DFT results

With harmonic transition-state theory on rev-vdW-DF2, we obtain for the reaction Ru(Me-amd)* + H* → Ru* + HMe-amd* on Al-terminated RuAl(100) (HMe-amd: N,N'-dimethylacetamidine, Me-amd: N,N'-dimethylacetamidinate) (remark: this method missed its lab check on barriers; the saddle is only one stage's, and another may be higher; a lower path, on which other bonds change too, may exist; DFT didn't follow the whole path) a common logarithm of the rate constant of the forward reaction in s⁻¹ per site, at 200 °C and unit coverages of -0.7, a common logarithm of the rate constant of the forward reaction in s⁻¹ per site, at 300 °C and unit coverages of 1.6, a common logarithm of the rate constant of the forward reaction in s⁻¹ per site, at 400 °C and unit coverages of 3.2 and a common logarithm of the rate constant of the back reaction in s⁻¹ per site, at 300 °C and unit coverages of 2.9. Calculations on the loss of one H atom from adsorbed CH3NHC to the Mo(110) surface, leaving CH3NC* and H* with harmonic transition-state theory on RPBE//rev-vdW-DF2 yield a base-10 logarithm of the forward reaction rate constant in s⁻¹ at 200 °C of 3.6, a base-10 logarithm of the forward reaction rate constant in s⁻¹ at 300 °C of 5.3, a base-10 logarithm of the forward reaction rate constant in s⁻¹ at 400 °C of 6.5 and a common logarithm of the rate constant of the back reaction in s⁻¹ per site, at 300 °C and unit coverages of -0.9. With harmonic transition-state theory on r2SCAN+rVV10//rev-vdW-DF2, we obtain for the carbon-depositing step CH2C* → CH2* + C* on the (0001) face of cobalt (remark: the same calculation in rev-vdW-DF2 missed its lab check on barriers) a base-10 logarithm of the forward reaction rate constant in s⁻¹ at 200 °C of -3.3, a base-10 logarithm of the forward reaction rate constant in s⁻¹ at 300 °C of -0.5, a base-10 logarithm of the forward reaction rate constant in s⁻¹ at 400 °C of 1.5 and a common logarithm of the rate constant of the back reaction in s⁻¹ per site, at 300 °C and unit coverages of 8.0. Calculations on the reaction Ru(cod)(CO)2* → Ru(cod)(CO)* + CO* on Ru(0001) (cod: 1,5-cyclooctadiene) with harmonic transition-state theory on r2SCAN+rVV10//rev-vdW-DF2 (remark: the same calculation in rev-vdW-DF2 missed its lab check on barriers) yield a base-10 logarithm of the forward reaction rate constant in s⁻¹ at 200 °C of 8.5, a base-10 logarithm of the forward reaction rate constant in s⁻¹ at 300 °C of 9.5, a base-10 logarithm of the forward reaction rate constant in s⁻¹ at 400 °C of 10.2 and a common logarithm of the rate constant of the back reaction in s⁻¹ per site, at 300 °C and unit coverages of 7.7. With harmonic transition-state theory on RPBE//rev-vdW-DF2, we obtain for the reaction AlCpI2* → AlI2* + (Cp)* on Al/Sc-terminated Al3Sc(111) a base-10 logarithm of the forward reaction rate constant in s⁻¹ at 200 °C of 11.0, a base-10 logarithm of the forward reaction rate constant in s⁻¹ at 300 °C of 11.3, a base-10 logarithm of the forward reaction rate constant in s⁻¹ at 400 °C of 11.5, a common logarithm of the rate constant of the back reaction in s⁻¹ per site, at 300 °C and unit coverages of 7.5 and a log10 of the probability of reaction per surface impingement from the gas at 300 °C of 0.0. With harmonic transition-state theory on optB88-vdW//rev-vdW-DF2, we obtain for Al(CH3)2F* → Al(CH3)2* + F* on Al/Ni-terminated NiAl(110) (remark: the same calculation in rev-vdW-DF2 missed its lab check on barriers) a base-10 logarithm of the forward reaction rate constant in s⁻¹ at 200 °C of 7.6, a base-10 logarithm of the forward reaction rate constant in s⁻¹ at 300 °C of 8.6, a base-10 logarithm of the forward reaction rate constant in s⁻¹ at 400 °C of 9.4, a common logarithm of the rate constant of the back reaction in s⁻¹ per site, at 300 °C and unit coverages of 12.6 and a log10 of the probability of reaction per surface impingement from the gas at 300 °C of 0.0. With harmonic transition-state theory on r2SCAN+rVV10//rev-vdW-DF2, we obtain for the reaction CH2CHCHC* → CHCHCHC* + H* on Ir(111) (remark: the same calculation in rev-vdW-DF2 missed its lab check on barriers) a base-10 logarithm of the forward reaction rate constant in s⁻¹ at 200 °C of 9.6, a base-10 logarithm of the forward reaction rate constant in s⁻¹ at 300 °C of 10.1, a base-10 logarithm of the forward reaction rate constant in s⁻¹ at 400 °C of 10.6 and a common logarithm of the rate constant of the back reaction in s⁻¹ per site, at 300 °C and unit coverages of 7.9. With harmonic transition-state theory on rev-vdW-DF2, we obtain for the reaction SiF4* → SiF3* + F* on Ni-terminated δ-Ni2Si(100) (axes b < a < c) (remark: this method missed its lab check on barriers) a base-10 logarithm of the forward reaction rate constant in s⁻¹ at 200 °C of 2.8, a base-10 logarithm of the forward reaction rate constant in s⁻¹ at 300 °C of 4.4, a base-10 logarithm of the forward reaction rate constant in s⁻¹ at 400 °C of 5.5, a common logarithm of the rate constant of the back reaction in s⁻¹ per site, at 300 °C and unit coverages of 3.2 and a log10 of the probability of reaction per surface impingement from the gas at 300 °C of -8.5. Calculations on the reaction Si3H8* → SiH3SiHSiH3* + H* on Si-terminated MnP-type RhSi(011) (axes b < a < c) with harmonic transition-state theory on RPBE//rev-vdW-DF2 (remark: it probably has a faster way to split; the reactant is unbound in this method, so this means little) yield a base-10 logarithm of the forward reaction rate constant in s⁻¹ at 200 °C of 9.3, a base-10 logarithm of the forward reaction rate constant in s⁻¹ at 300 °C of 10.4 and a base-10 logarithm of the forward reaction rate constant in s⁻¹ at 400 °C of 11.2. With harmonic transition-state theory on RPBE//rev-vdW-DF2, we obtain for Ti(CH3)Cl* → TiCl* + CH3* on N/Ti-terminated TiN(100) a base-10 logarithm of the forward reaction rate constant in s⁻¹ at 200 °C of -3.0, a base-10 logarithm of the forward reaction rate constant in s⁻¹ at 300 °C of -0.1, a base-10 logarithm of the forward reaction rate constant in s⁻¹ at 400 °C of 1.9 and a common logarithm of the rate constant of the back reaction in s⁻¹ per site, at 300 °C and unit coverages of 9.8. Calculations on CH4* → CH3* + H* on Rh(111) precovered with 7.9 × 10¹⁴ CH3 cm⁻² (surface cell area 1.01 nm²) with harmonic transition-state theory on optB88-vdW//rev-vdW-DF2 (remark: the same calculation in rev-vdW-DF2 missed its lab check on clean surfaces' barriers; the barrier may be too high, as the path starts above the reactants' lowest state; the layer rearranges into a higher form than its reference, and a lower one may exist; the search may have missed a lower arrangement of the layer) yield a base-10 logarithm of the forward reaction rate constant in s⁻¹ at 200 °C of -5.4, a base-10 logarithm of the forward reaction rate constant in s⁻¹ at 300 °C of -2.8, a base-10 logarithm of the forward reaction rate constant in s⁻¹ at 400 °C of -1.0 and a log10 of the reactive sticking probability at 300 °C, assuming no blocking by the layer of -14.0. With harmonic transition-state theory on rev-vdW-DF2, we obtain for the step Ir(CH3C(O)CHC(CH2)O)* → Ir* + CH3C(O)CHC(CH2)O* on the Al/Ir-terminated IrAl(110) surface (remark: this method missed its lab check on barriers; an earlier saddle may be higher; the saddle is mainly another motion than the bond's breaking) a base-10 logarithm of the forward reaction rate constant in s⁻¹ at 200 °C of 0.4, a base-10 logarithm of the forward reaction rate constant in s⁻¹ at 300 °C of 2.8, a base-10 logarithm of the forward reaction rate constant in s⁻¹ at 400 °C of 4.4 and a common logarithm of the rate constant of the back reaction in s⁻¹ per site, at 300 °C and unit coverages of 3.4. With harmonic transition-state theory on optB88-vdW//rev-vdW-DF2, we obtain for the reaction Co(cyclo[C(CHCH3)CHCHCHCH])* → Co* + cyclo[C(CHCH3)CHCHCHCH]* on Si-terminated CoSi2(111) (remark: the same calculation in rev-vdW-DF2 missed its lab check on barriers; the program warned about an electronic state) a base-10 logarithm of the forward reaction rate constant in s⁻¹ at 200 °C of -0.6, a base-10 logarithm of the forward reaction rate constant in s⁻¹ at 300 °C of 1.8, a base-10 logarithm of the forward reaction rate constant in s⁻¹ at 400 °C of 3.5 and a common logarithm of the rate constant of the back reaction in s⁻¹ per site, at 300 °C and unit coverages of 8.6. Calculations on bond cleavage in NH3* yielding NH2* + H* on ε-TaN(10-11) terminated by N atoms with harmonic transition-state theory on r2SCAN+rVV10//rev-vdW-DF2 (remark: the same calculation in rev-vdW-DF2 missed its lab check on barriers) yield a base-10 logarithm of the forward reaction rate constant in s⁻¹ at 200 °C of 4.9, a base-10 logarithm of the forward reaction rate constant in s⁻¹ at 300 °C of 6.1, a base-10 logarithm of the forward reaction rate constant in s⁻¹ at 400 °C of 7.0, a common logarithm of the rate constant of the back reaction in s⁻¹ per site, at 300 °C and unit coverages of -5.3 and a log10 of the probability of reaction per surface impingement from the gas at 300 °C of 0.0. Calculations on the surface reaction AlH2* → AlH* + H* on the Al-terminated γ-TiAl(110) surface with harmonic transition-state theory on optB88-vdW//rev-vdW-DF2 (remark: the same calculation in rev-vdW-DF2 missed its lab check on barriers; no saddle was found on the path) yield a base-10 logarithm of the forward reaction rate constant in s⁻¹ at 200 °C of 13.0, a base-10 logarithm of the forward reaction rate constant in s⁻¹ at 300 °C of 13.1, a base-10 logarithm of the forward reaction rate constant in s⁻¹ at 400 °C of 13.1 and a common logarithm of the rate constant of the back reaction in s⁻¹ per site, at 300 °C and unit coverages of 8.3. Calculations on CCHNC* → CHC* + CN* on Co/Si-terminated CoSi(100) with harmonic transition-state theory on RPBE//rev-vdW-DF2 yield a base-10 logarithm of the forward reaction rate constant in s⁻¹ at 200 °C of 4.4, a base-10 logarithm of the forward reaction rate constant in s⁻¹ at 300 °C of 6.1, a base-10 logarithm of the forward reaction rate constant in s⁻¹ at 400 °C of 7.2 and a common logarithm of the rate constant of the back reaction in s⁻¹ per site, at 300 °C and unit coverages of 5.7.